Task: estimate the optB88-vdW//r²SCAN+rVV10 result for the reaction O-H* + Hf(NMe2)4 → O-Hf(NMe2)3* + HNMe2 (Hf(NMe2)4 = tetrakis(dimethylamido)hafnium) at a full inhibitor layer of (3-aminopropyl)triethoxysilane (bound by APTES + H* → SiC7H18NO2* + C2H6O; 1.4 per nm²) on a-SiO2 (4.1 OH/nm²) (lateral cell area: 1.45 nm²) (remark: not checked against measurements; from a constrained structure, not a true saddle; one patch of a glass that a learned potential made; the slab has a lower form).
Answer: E_TS relative to the separated reactants -0.55 eV and activation barrier from the adsorbed state 0.41 eV

Q: What does HSE06-D3(BJ)//r²SCAN+rVV10 give for the reaction O-H* + Ru(tmm)(CO)3 → O-Ru(CO)3(tmm·H)* (Ru(tmm)(CO)3 = tricarbonyl(trimethylenemethane)ruthenium) at a full inhibitor layer of acetic acid (bound by AcOH + OH* → C2H3O2* + H2O; 5.4 per nm²), less one molecule per cell, on a-Al2O3 (7.2 OH/nm²) (lateral cell area: 1.11 nm²) (remark: not checked against measurements; one patch of a glass that a learned potential made; the reference layer relaxed to a lower form; the slab has a lower form)?
A: The E_TS relative to the separated reactants is 1.39 eV, the activation barrier from the adsorbed state is 2.00 eV, the change in transition-state energy due to the inhibitor (inhibited − uninhibited, most favorable site on each) is 0.74 eV and the reaction energy from the separated reactants to the adsorbed products is 0.96 eV.

Q: What does r²SCAN+rVV10 give for the reaction [C2H3O2]* + MoO2Cl2 → Cl* + [C2H3O2]MoO2Cl* at a full inhibitor layer of acetic acid (bound by AcOH → C2H3O2* + ½ H2; 7.4 per nm²), less one molecule per cell, on bare W(110) surface (lateral cell area: 1.48 nm²) (remark: not checked against measurements; from a constrained structure, not a true saddle)?
A: The E_TS relative to the separated reactants is -0.12 eV and the activation barrier from the adsorbed state is 1.48 eV.

Task: estimate the optB88-vdW//r²SCAN+rVV10 result for the reaction HfCp(NMe2)3 → Hf(C5H5)(NMe2)2* + NMe2* (HfCp(NMe2)3 = (cyclopentadienyl)tris(dimethylamido)hafnium) at a full inhibitor layer of pyrrole (bound by pyrrole → C4H4N* + ½ H2; 4.0 per nm²) on bare Cu(111) surface (lateral cell area: 1.48 nm²) (remark: not checked against measurements; an unconfirmed saddle; the inhibitors move aside, over an unknown barrier).
Answer: E_TS relative to the separated reactants 0.22 eV, activation barrier from the adsorbed state 1.36 eV and change in transition-state energy due to the inhibitor (inhibited − uninhibited, most favorable site on each) 0.62 eV

Q: What does rev-vdW-DF2//r²SCAN+rVV10 give for the reaction Mo(PhEt)2 → Mo(PhEt)* + PhEt (Mo(PhEt)2 = bis(ethylbenzene)molybdenum) on a-Ta2O5 (4.7 OH/nm²) (lateral cell area: 1.27 nm²) (remark: r2SCAN+rVV10 missed its lab check on barriers; a lower path may exist; from a constrained structure, not a true saddle; one patch of a glass that a learned potential made; the slab has a lower form)?
A: The E_TS relative to the separated reactants is 1.21 eV.

Task: estimate the PBE0-D3(BJ) on r²SCAN+rVV10 geometries result for the reaction Si-H + HF → Si-F + H2 of one molecule with one Si-H bond in amorphous Si:H at 10 at.% H concentration (cell composition H12Si108) (at one 1.49 Å bond picked for a low transition state, with the attacked Si bonded to H at 1.49, H at 1.49, Si at 2.30 and Si at 2.30 Å, and the leaving H to Si at 1.49 Å, the 1st of 2 such) (remark: barely checked against measurements; a learned potential made the glass; other bonds change too; some cells of the glass have a lower form; probably about 0.2 eV too low, to judge by coupled cluster on molecules; the highest of 2 saddles).
Answer: transition-state energy relative to the gas-phase molecule and pristine glass 1.06 eV

Task: estimate the r²SCAN+rVV10 result for the reaction Si-CH3 + CH3OH → Si-OCH3 + CH4 of one molecule with one Si-CH3 bond in OSG (SiCOH) with two methyl groups per three Si atoms (modeled as Si27C18O45H54) (one representative site, d(Si–C) = 1.83 Å, attacked Si bound to 3 O + 1 C, leaving C to 3 H + 1 Si, ∠Si–C–X = 108°, 111°, 113°) (remark: barely checked against measurements; the glass is a bond-switching model; probably about 0.2 eV too low, to judge by coupled cluster on molecules).
Answer: transition-state energy relative to the gas-phase molecule and pristine glass 1.74 eV and barrier height from the molecule's lowest-energy configuration adjacent to the bond 1.83 eV

Q: What does r²SCAN on r²SCAN+rVV10 geometries give for the reaction Si-O + H2O → Si-OH + H-O of one molecule with one Si-O bond in vitreous CaMgSi2O6 (at one 1.61 Å bond between the attacked Si (bonded to 4 O) and the leaving O (bonded to 1 Si and 3 Ca, at 94°, 105° and 136° to the bond), selected for its low transition state) (remark: barely checked against measurements; a learned potential made the glass; other bonds change too; probably about 0.2 eV too low, to judge by coupled cluster on molecules; the search is unsure in glasses with a metal; the highest of 2 saddles; the attacked bond doesn't fully break)?
A: The transition-state energy relative to the gas-phase molecule and pristine glass is 0.40 eV.